AlZnRh₂ (space group P4/mmm, No. 123)
functional: HSE12s
density of states within about 0.2 eV of the Fermi energy: 0.210 states/eV per atom
mean Fermi speed: 9.450 10⁵ m/s